First-principles data

| compound | symmetry | case | theory | remark | result |
|---|---|---|---|---|---|
| RhAl | Pm-3m | F trapped at a vacancy of Rh, F next to 2 Al | DFT (r2SCAN) | not checked against measurements | vacancy trapping energy of interstitial fluorine neglecting zero-point energy (positive when trapping is favorable) 2.74 eV; E_b of interstitial F to the vacancy (with ZPE, E_b > 0 for attraction) 2.77 eV |
| SiH3(NEt2) adsorbed on hydroxylated anatase TiO2(001), with 4.7 terminal OH per nm² | - | coverage 0.78 per nm², reacted: SiC4H14N (with H from the surface, unbound) | RPBE-D3//r2SCAN+rVV10 | not checked against measurements; the real surface's reconstruction is left out; other products may be lower | reactive adsorption energy from the gas (negative if exothermic) -1.10 eV |